First-principles data

| formula | system | method | remark | result |
|---|---|---|---|---|
| As-doped 3C-SiC (F-43m) with 6.25% of the C sites substituted (3.0×10²¹ cm⁻³) | neutral dopants arranged periodically, fixed undoped r2SCAN cell, without spin-orbit interaction | HSE06 on r2SCAN geometries | not checked against measurements | number of conduction electrons per impurity atom 1; theoretical forbidden energy gap of the dopant-free host 2.223 eV |
| 3C-SiC (F-43m) with As on 1.56% of the C sites (7.6×10²⁰ cm⁻³) | periodic array of neutral dopants, at the undoped r2SCAN lattice, no spin-orbit coupling | HSE06 on r2SCAN geometries | not checked against measurements | number of conduction electrons per impurity atom 1; theoretical forbidden energy gap of the dopant-free host 2.223 eV |
| N-substituted 4H-SiC (P63mc, dopant concentration 7.6×10²⁰ cm⁻³, 1.56% of C positions) | dopants: neutral and periodic, site: quasi-cubic, neighbors: 4 Si, lattice: undoped r2SCAN, site symmetry: 3m, SOC: off | LAK on r2SCAN geometries | not checked against measurements; another form is close in energy, and other methods may prefer it | number of conduction electrons per impurity atom 1 |
| Ia-3 In2O3 with 9.5×10²⁰ F atoms/cm³ occupying 2.08% of the O positions | neutral dopants arranged periodically, fixed undoped r2SCAN cell, without spin-orbit interaction | HSE06 on r2SCAN geometries | not checked against measurements | number of conduction electrons per impurity atom 1; theoretical forbidden energy gap of the dopant-free host 2.587 eV |
| β-Ga2O3 (C2/m) with Cl on 5.56% of the O sites (3.2×10²¹ cm⁻³) | periodic array of neutral dopants, site beside 3 Ga (1 of them tetrahedral), at the undoped r2SCAN lattice, no spin-orbit coupling | TASK on r2SCAN geometries | not checked against measurements | number of conduction electrons per impurity atom 1 |
| Se-substituted InP (F-43m, 3.7% Se occupancy on the P site, 7.3×10²⁰ cm⁻³) | neutral dopants in a periodic supercell, lattice constants fixed at the undoped r2SCAN+rVV10 values, without SOC | LAK on r2SCAN geometries | not checked against measurements | number of conduction electrons per impurity atom 1 |
| InGaZnO4 (R3m) containing 1.4×10²¹ cm⁻³ of Nb_In defects (11.1% of In sites) | crystalline, Ga and Zn in distinct layers, ordered neutral dopants, lattice constants fixed at pristine r2SCAN values, dopant site symmetry m, SOC neglected | r2SCAN meta-GGA | not checked against measurements; another form is close in energy, and other methods may prefer it; one dopant per cell can't show mixed charge states | number of conduction electrons per impurity atom 1 |
| GaN:S (P6₃mc) with [S] = 9.2×10²⁰ cm⁻³ (2.08% of N sites) | neutral dopants arranged periodically, fixed undoped r2SCAN cell, without spin-orbit interaction | TASK on r2SCAN geometries | not checked against measurements | number of conduction electrons per impurity atom 1 |
| Si3Ge (P-4m2) doped with bismuth to 7.5×10²⁰ cm⁻³ (2.08% of the silicon sites) | ordered alloy, periodic array of neutral dopants, site beside 2 Si and 2 Ge, at the undoped r2SCAN lattice, site symmetry mm2, no spin-orbit coupling | TASK on r2SCAN geometries | not checked against measurements; another form is close in energy, and other methods may prefer it | number of conduction electrons per impurity atom 1 |
| Te-substituted InP (F-43m, 1.56% Te occupancy on the P site, 3.1×10²⁰ cm⁻³) | neutral dopants in a periodic supercell, lattice constants fixed at the undoped r2SCAN+rVV10 values, without SOC | TASK on r2SCAN geometries | not checked against measurements | number of conduction electrons per impurity atom 1 |
| ZnO:In (P6₃mc) with [In] = 8.8×10²⁰ cm⁻³ (2.08% of Zn sites) | neutral dopants arranged periodically, fixed undoped r2SCAN cell, without spin-orbit interaction | HSE06 on r2SCAN geometries | not checked against measurements | number of conduction electrons per impurity atom 1; theoretical forbidden energy gap of the dopant-free host 2.513 eV |
| InP (F-43m) with 6.25% of the P atoms replaced by Te (1.2×10²¹ cm⁻³) | neutral dopants in a periodic supercell, lattice constants fixed at the undoped r2SCAN+rVV10 values, without SOC | r2SCAN meta-GGA | not checked against measurements | number of conduction electrons per impurity atom 1 |
| ZnO (P63mc) with In on 2.78% of the Zn sites (1.2×10²¹ cm⁻³) | periodic array of neutral dopants, at the undoped r2SCAN lattice, no spin-orbit coupling | r2SCAN meta-GGA | not checked against measurements | number of conduction electrons per impurity atom 1 |
| InGaZnO4 (R3m) containing 1.4×10²¹ cm⁻³ of Ge_In defects (11.1% of In sites) | Ga and Zn ordered into separate layers, periodic impurities in the neutral charge state, lattice vectors from r2SCAN before doping, SOC off | r2SCAN meta-GGA | not checked against measurements | number of conduction electrons per impurity atom 1 |
| phosphorus-doped 4H-SiC (P6_3mc) containing 1.3×10²¹ cm⁻³ of substitutional P_C (2.78% of that sublattice) | periodically repeated neutral dopants, h site coordinated by 4 Si, r2SCAN lattice constants of the pristine host, site symmetry 3m, no SOC | TASK on r2SCAN geometries | not checked against measurements; another form is close in energy, and other methods may prefer it | number of conduction electrons per impurity atom 1 |
| β-Ga2O3 (C2/m) with 8.33% Ta occupancy of the Ga sublattice (N_Ta = 3.2×10²¹ cm⁻³) | neutral impurity under periodic boundary conditions, site surrounded by 6 O, cell held at the undoped r2SCAN lattice, without spin-orbit coupling | r2SCAN meta-GGA | not checked against measurements; one dopant per cell can't show mixed charge states; dopant states pin the Fermi level, so the carrier count is an estimate | number of conduction electrons per impurity atom 0.67 |
| S-substituted GaAs (F-43m, 3.12% S occupancy on the As site, 6.9×10²⁰ cm⁻³) | neutral dopants arranged periodically, fixed undoped r2SCAN cell, without spin-orbit interaction | r2SCAN meta-GGA | not checked against measurements | number of conduction electrons per impurity atom 1 |
| GaN (P63mc) at a doping level of 1.2×10²¹ cm⁻³ (2.78% substitution of Ga by Sn) | neutral dopants arranged periodically, fixed undoped r2SCAN cell, without spin-orbit interaction | r2SCAN meta-GGA | not checked against measurements | number of conduction electrons per impurity atom 1 |
| β-Ga2O3 (C2/m) with 4.17% Ti occupancy of the Ga sublattice (N_Ti = 1.6×10²¹ cm⁻³) | ordered neutral dopants, site CN = 6 (O neighbors), undoped-host lattice (r2SCAN), site sym. m, w/o SOC | LAK on r2SCAN geometries | not checked against measurements; one dopant per cell can't show mixed charge states; dopant states pin the Fermi level, so the carrier count is an estimate | number of conduction electrons per impurity atom 0.02 |
| Zr-doped β-Ga2O3 (C2/m, 1.67% of Ga sites substituted, 6.3×10²⁰ cm⁻³) | neutral impurity under periodic boundary conditions, site surrounded by 6 O, cell held at the undoped r2SCAN lattice, without spin-orbit coupling | LAK on r2SCAN geometries | not checked against measurements | number of conduction electrons per impurity atom 1 |
| ZnO (P63mc) at a doping level of 2.6×10²¹ cm⁻³ (6.25% substitution of Zn by Sb) | periodic array of neutral dopants, at the undoped r2SCAN lattice, site symmetry 1, no spin-orbit coupling | LAK on r2SCAN geometries | not checked against measurements; another form is close in energy, and other methods may prefer it; one dopant per cell can't show mixed charge states | number of conduction electrons per impurity atom 1 |
| β-Ga2O3 (C2/m) with 4.17% Ta occupancy of the Ga sublattice (N_Ta = 1.6×10²¹ cm⁻³) | neutral impurity under periodic boundary conditions, site surrounded by 6 O, cell held at the undoped r2SCAN lattice, without spin-orbit coupling | HSE06 on r2SCAN geometries | not checked against measurements; one dopant per cell can't show mixed charge states | number of conduction electrons per impurity atom 1 |
| ZnO (P63mc) at a doping level of 2.6×10²¹ cm⁻³ (6.25% substitution of Zn by Mo) | neutral dopants arranged periodically, fixed undoped r2SCAN cell, without spin-orbit interaction | LAK on r2SCAN geometries | not checked against measurements; one dopant per cell can't show mixed charge states | number of conduction electrons per impurity atom 1 |
| InGaZnO4 (R3m) with H on 2.78% of the O sites (1.4×10²¹ cm⁻³) | crystal with Ga and Zn in separate layers, periodic array of neutral dopants, site beside 1 Ga and 3 Zn, at the undoped r2SCAN lattice, site symmetry m, no spin-orbit coupling | TASK on r2SCAN geometries | not checked against measurements | number of conduction electrons per impurity atom 1 |